1. thermal ALD of Ru on Ru(0001) using Ru(MeCp)2 followed by N$_{2}$H$_{4}$, doses: 10 Pa for 2 s then 100 Pa for 10 s, with 5 s purges: a mean-field microkinetic model on rev-vdW-DF2 (worse than guessing on published processes) (remark: this model missed its lab check; the model has no sink for the precursor's carbon, so any that stays limits growth; self-limited growth) net Ru growth per cycle at 400 °C 1.5 atoms/nm²